First-principles data

With DFT (r2SCAN), we obtain for Sr2CdO3 [Imm2] (+0.8% biaxial strain in the (001) plane) a lowest q = 0 optical phonon frequency ν_opt (minus sign if imaginary) of 26.36 cm⁻¹.
Calculations on orthorhombic TaYN2O [No. 46] with DFT (r2SCAN) yield a lowest q = 0 optical phonon frequency ν_opt (minus sign if imaginary) of 81.62 cm⁻¹, a one-third of the trace of the high-frequency dielectric tensor of 8.515 and a direction-averaged n(0) of 2.918.
With DFT (PBEsol), we obtain for orthorhombic SiO2 [No. 72] a lowest q = 0 optical phonon frequency ν_opt (minus sign if imaginary) of -41.19 cm⁻¹, a one-third of the trace of the high-frequency dielectric tensor of 2.423 and a direction-averaged n(0) of 1.556. In the lab, SiO2 (amorphous) shows an electronic permittivity of 2.13 and a refractive index of 1.46 (infrared).
With hybrid DFT (HSE06), we obtain for orthorhombic Ca4OS3 [No. 31] (+1.2% shear strain between [100] and [010]) a lowest q = 0 optical phonon frequency ν_opt (minus sign if imaginary) of 48.43 cm⁻¹.
With DFT (PBEsol), we obtain for monoclinic NaPSe3 [No. 12] a lowest q = 0 optical phonon frequency ν_opt (minus sign if imaginary) of 33.48 cm⁻¹, a one-third of the trace of the high-frequency dielectric tensor of 8.652 and a direction-averaged n(0) of 2.941.
With MACE-MPA-0 (machine-learned potential), we obtain for hexagonal ZnZr4C2Sb [No. 187] a lowest q = 0 optical phonon frequency ν_opt (minus sign if imaginary) of 60.50 cm⁻¹.
Calculations on 4H-Cu [P63/mmc] with hybrid DFT (HSE06) yield a lowest q = 0 optical phonon frequency ν_opt (minus sign if imaginary) of 70.16 cm⁻¹.
Calculations on AgCuZnSiS4 [I-4] with HSE03+SOC yield a lowest q = 0 optical phonon frequency ν_opt (minus sign if imaginary) of 63.89 cm⁻¹.
With DFT (PBEsol), we obtain for rhombohedral Mo2VTiO6 [No. 146] (+2.4% biaxial strain in the (0001) plane) (remark: doubtful: it relaxed to a cell whose proportions differ from the given one's by over 8%) a lowest q = 0 optical phonon frequency ν_opt (minus sign if imaginary) of -55.13 cm⁻¹.
Calculations on monoclinic MoNbSi4 [No. 12] (at 3 GPa) with DFT (PBEsol) yield a lowest q = 0 optical phonon frequency ν_opt (minus sign if imaginary) of 199.8 cm⁻¹.
Calculations on Pt3Pd [I4/mmm] with PET-OMAD-S (machine-learned potential) yield a lowest q = 0 optical phonon frequency ν_opt (minus sign if imaginary) of 109.0 cm⁻¹.
With DFT (PBEsol), we obtain for hexagonal Al3ZnHf3Si2 [No. 189] a lowest q = 0 optical phonon frequency ν_opt (minus sign if imaginary) of 101.3 cm⁻¹, a ρ_ph(300 K) in the ab plane of 65.53 μΩ-cm, a phonon-induced electrical resistivity in the c direction at room temperature of 105.2 μΩ-cm, an electron-phonon coupling constant λ of 0.559 and an electronic mean free path at room temperature of 3.334 nm.